Task: estimate the r2SCAN+D3(BJ) result for Zn2SnSiN4 (I-4, #82) (+2% biaxial strain in the (001) plane).
Answer: total (electronic + ionic) dielectric constant 10.8

Task: estimate the PBEsol result for MgNb2S6 (C2/m, #12) (on the lattice of MgV2S6).
Answer: total (electronic + ionic) dielectric constant 16.6

Task: estimate the PBEsol result for K2InScS4 (P-3m1, #164).
Answer: total (electronic + ionic) dielectric constant 13.5

Task: estimate the LDA result for LiNbO2 (P63/mmc).
Answer: total (electronic + ionic) dielectric constant 14.5

Task: estimate the r²SCAN result for Rb2Cd2OSe2 (C2/m).
Answer: total (electronic + ionic) dielectric constant 10.6

Q: What does r²SCAN give for YS2 (C2/m)?
A: The total (electronic + ionic) dielectric constant is 11.2.

Q: What does r²SCAN give for SrGeTa2O8 (C2/m, #12)?
A: The total (electronic + ionic) dielectric constant is 9.2.

Task: estimate the PBEsol result for NaMg2AlS4 (I-42m, #121) (+2.4% biaxial strain in the (100) plane).
Answer: total (electronic + ionic) dielectric constant 7.0

Task: estimate the PBEsol result for Mg3CdF8 (Immm, #71).
Answer: total (electronic + ionic) dielectric constant 6.3

Task: estimate the PBEsol result for chalcopyrite BeGeN2.
Answer: total (electronic + ionic) dielectric constant 9.5

Task: estimate the r²SCAN result for CdMgSSe (P3m1, #156).
Answer: total (electronic + ionic) dielectric constant 7.8

Task: estimate the PBEsol result for B3As2Sb (Imm2, #44) (remark: doubtful).
Answer: total (electronic + ionic) dielectric constant 10.9